Computed values

1. loss of one H atom from adsorbed NHCH2CH2N to the Al/Ni-terminated NiAl(110) surface, leaving NCH2CH2N* and H*: optB88-vdW//rev-vdW-DF2 (remark: not checked against measurements) ΔrE for separately adsorbed species -0.05 eV
2. the reaction cyclo[C(CHCH)CHCHCHCHCH]* + O* → cyclo[C(CHC)CHCHCHCHCH]* + OH* on Ru(10-11): r2SCAN+rVV10//rev-vdW-DF2 (remark: not checked against measurements) ΔrE for separately adsorbed species 0.09 eV
3. hydroxylated β-Ga2O3(010) surface (5.8 terminal OH nm⁻², 5.8 bridging OH nm⁻²), reaction O-H* + Hf(NMe2)4 → O-Hf(NMe2)3* + HNMe2 (first ligand exchange), surface supercell of 1.37 nm²: rev-vdW-DF2//r2SCAN+rVV10 (remark: not checked against measurements) energy of reaction from isolated reactants to isolated products, at the best site identified -1.92 eV
4. reaction RhH* + H* → Rh* + H2* on Si-terminated MnP-type RhSi(011) (axes b < a < c): optB88-vdW//rev-vdW-DF2 (remark: this method puts whole depositions too far uphill) ΔrE for separately adsorbed species 0.65 eV
5. CH2OH* → CHOH* + H* step on the Ni-terminated δ-Ni2Si(100) slab (axes b < a < c): r2SCAN+rVV10//rev-vdW-DF2 (remark: not checked against measurements) ΔrE for separately adsorbed species 0.35 eV
6. NH3* + F* -> NH2* + HF* on Ir (211): optB88-vdW//rev-vdW-DF2 (remark: not checked against measurements) ΔrE for separately adsorbed species 0.28 eV
7. loss of one H atom from adsorbed CH3CNCH3 to the Al/Ir-terminated IrAl(110) surface, leaving CH3CNCH2* and H*: r2SCAN+rVV10//rev-vdW-DF2 (remark: not checked against measurements) ΔrE for separately adsorbed species 0.47 eV
8. α-cristobalite SiO2(101) with 4.9 single silanols per nm², reaction O-SiHCl2* + H → O-SiHCl* + HCl (ligand's removal by a hydrogen atom; following O-H* + SiHCl3 → O-SiHCl2* + HCl; the grafted Si is bonded to one O of the surface), 1.63 nm² cell: HSE06-D3(BJ)//r2SCAN+rVV10 (remark: not checked against measurements) energy of the separated products relative to the separated reactants 0.36 eV, ΔE_rxn from separated reactants to products still adsorbed on the surface -0.01 eV, energy of desorption of the volatile reaction product 0.37 eV
9. WO2Cl2* + Al* -> WO2Cl* + AlCl* on W (110): RPBE//rev-vdW-DF2 (remark: this method puts whole depositions too far uphill; a pose with a barely broken bond is lower) ΔrE for separately adsorbed species -1.03 eV
10. surface reaction SiHN(C(CH3)(NCH3))(CH3)(ads) → Me-amd(ads) + SiH(ads) on Ni(111), Me-amd: N,N'-dimethylacetamidinate: optB88-vdW//rev-vdW-DF2 (remark: not checked against measurements) ΔrE for separately adsorbed species -0.02 eV
11. elementary step Ti(NH)I* + H* → Ti(NH)* + HI* on N/Ti-terminated TiN(100): optB88-vdW//rev-vdW-DF2 (remark: this method puts whole depositions too far uphill) ΔrE for separately adsorbed species 2.63 eV
12. *MoOBr3 → *MoBr3 + *O over Mo(111): rev-vdW-DF2 (remark: this method puts whole depositions too far uphill) ΔrE for separately adsorbed species -1.67 eV